Formula & Symmetry & Functional & Remark & Bulk modulus B$_0$ [GPa] \\
\hline
AsGaInP & Pmm2, #25 & DFT (PBEsol) & - & 68 \\
CuNb$_8$ & I4/mmm, #139 & PET-OMat-S (machine-learned potential) & - & 170 \\
GeSi$_4$Sn & P3m1, #156 & DFT (PBEsol) & - & 76 \\
BiOSbSr$_4$ & I4mm, #107 & DFT (PBEsol) & - & 40 \\
PtS$_3$Se$_3$Zr$_2$ & P3m1, #156 & SevenNet-l3i5+D3(BJ) (machine-learned potential) & - & 52 \\
Cd$_4$MgSe$_4$Te & Imm2, #44 & PET-OMat-S (machine-learned potential) & - & 42 \\
TiVW & P3m1, #156 & MACE-MPA-0 (machine-learned potential) & - & 176 \\
In4AlAs5 & I-4 & PET-OMat-S (machine-learned potential) & - & 51 \\
AlAs$_2$Ga$_2$P & Cm, #8 & PET-OMat-S (machine-learned potential) & - & 66 \\
Si5Sn & P3m1 & HSE06 hybrid DFT & - & 84 \\
HfPt$_9$Ti$_2$ & P$\bar{3}$m1, #164 & DFT (PBEsol) & - & 263 \\
AlInPt$_2$ & Cmcm, #63 & SevenNet-0 (machine-learned potential) & - & 127 \\
MgSe$_2$Zn & R$\bar{3}$m, #166 & DFT (PBEsol) & - & 73 \\
NiSi$_4$Ti & P4/mmm, #123 & SevenNet-0 (machine-learned potential) & - & 136 \\
PdScSi & P$\bar{6}$m2, #187 & HSE06 hybrid DFT & - & 131 \\
CsHg4P2As & P4/mmm & SevenNet-0+D3(BJ) (machine-learned potential) & - & 26 \\
Co$_2$InPdSb & P3m1, #156 & DFT (PBEsol) & - & 148 \\
SnSiO4 & P63 & rigid-ion Morse (force field) & doubtful & 98 \\
Na2HgBr4 & Cmmm & PET-OMAD-S+D3(BJ) (machine-learned potential) & - & 16 \\
Cr$_2$MnMo$_3$V$_6$ & Cmmm, #65 & r2SCAN meta-GGA & - & 237 \\
CaNRhSi & P4/nmm, #129 & PET-OMAD-S (machine-learned potential) & - & 120 \\
NiSbTe & Pmn2$_1$, #31 & DFT (PBEsol) & - & 95 \\
N$_2$TaTi & Pmma, #51 & MACE-MPA-0 (machine-learned potential) & - & 319 \\
Cd4Hg2SSe5 & P3m1 & Stillinger-Weber (force field) & - & 54 \\